DFT results

Calculations on Ba4 Ca2 Sr3 [C2/m] with r²SCAN yield a volume of 56.9 Å³/atom.